bare anatase TiO2(101), S atom (bonded to H and C, and to Ti of the surface) of intact adsorbed EtSH, coverage 0.86 per nm² | r2SCAN+rVV10 | bond distance R(S–H) 1.35 Å | bond distance R(S–C) 1.83 Å | bond length between adsorbate S and surface Ti 2.71 Å | vertical offset Δz from the highest non-H atom of the pre-adsorption surface 1.8 Å
a bilayer of H-MoSTe (Te-Mo-S from the bottom) on MoSe2 sliding from AbA BcB to AbA CaC stacking, sites lettered from the bottom, anions in capitals, strained to a common lattice | rev-vdW-DF2 (remark: not checked against measurements) | a-axis lattice constant 3.317 Å | Δ(V_vac,top − V_vac,bottom) 80.4 mV | switchable out-of-plane polarization P_2D (half the absolute change in dipole per area) 0.356 pC/m
pre-reaction complex of the gas-phase ligand exchange GaH(CH3)2 + AlH3 → GaH2(CH3) + AlH2(CH3), singlet state | ωB97X-D3(BJ) | Al–C distance (bond formed in the reaction) 3.83 Å | Mayer bond order (MBO) of the Al–C bond created during the reaction 0.00
hydrogen interstitial close to the amorphous HfO2/amorphous In2O3 interface, 0.6 Å deep in the amorphous In2O3 measured from interface #1, number of bonds: 1 to O for charge +1 e, 2 to Hf and 1 to In for charge -1 e | HSE06 (remark: one site in one model; its depth differs with its charge) | net spin magnetic moment in charge state +1 0.00 Bohr magnetons | shortest interatomic distance from the H atom to a bonded neighbour, O, charge state +1 0.972 Å | IAO atomic charge of H for the defect in charge state +1 0.38 e
amorphous Ga-Zn oxide (Ga:Zn = 1:2), O atom (bonded to 4 Zn; 3.45 Å from the defect) at interstitial H (charge -1; as H on metal; nearest metals Ga at 1.6 Å, Zn at 2.9 Å, Zn at 3.1 Å, Ga at 3.2 Å and Zn at 3.4 Å) | r2SCAN (remark: not checked against measurements; a learned potential made the glass; usually not the lowest form at this charge; without the cell's charged background, about 0.2 eV higher per unit of positive charge; with the core hole its sign may differ) | O 1s XPS binding energy shift (initial-state approximation) referenced to the mean of all O sites in the defect-free film -0.02 eV | O 1s binding energy shift in the initial-state approximation, relative to the same atom without the defect 0.01 eV
Ni3Si (Pm-3m, cubic), rhenium impurity atoms dissolved, element-rich limits at μ_i = μ_i(pure element) or where a vacancy formation energy reaches zero, other compounds neglected | optB86b-vdW on r2SCAN geometries (remark: not checked against measurements) | Ni-rich equilibrium activation enthalpy of interstitial diffusion, with its most stable site as the zero of energy 5.46 eV | Si-rich equilibrium activation enthalpy of interstitial diffusion, with its most stable site as the zero of energy 4.83 eV
AlN, chromium replacing aluminum (CrAl), spin state with total moment 3 μB for defect charge 0 and 4 μB for defect charge -1 | HSE06 (remark: such energies were too low in their lab check) | vertical PL energy, conduction band electron captured by the defect at q = 0 1.19 eV | E_opt (vertical), electron photoionization to the conduction band from charge -1 2.82 eV | photon energy of vertical emission on hole capture at charge -1, if radiative 2.78 eV | vertical absorption energy for exciting a valence band electron to the defect at charge 0 4.40 eV
rhodium substituting for a single silicon atom 3.1 Å beneath the nickel-terminated (100) surface of delta-Ni2Si, shortest axis b, longest axis c | RPBE on rescaled rev-vdW-DF2 geometries (remark: the same calculation in rev-vdW-DF2 missed its lab check on pure metals; the clean slab may be magnetic; a whole plane shifted sideways, so it may depend on the slab's size) | E_f(Rh_Si) with respect to solid Rh and Si 2.25 eV